Computed values

[BLYP] monoclinic Zn2Ge2AsP3 (space group C2, No. 5): enthalpy of mixing ΔH_mix from the I-42d end members ZnGeAs2 and ZnGeP2 = 5.020 meV atom⁻¹